Computed values

Calculations on Sr2 Zn3 (Cmcm) with a search for other structures (r2SCAN, from learned potentials' guesses) yield an energy of the lowest competing structure found in a search relative to this crystal of -15 meV/atom.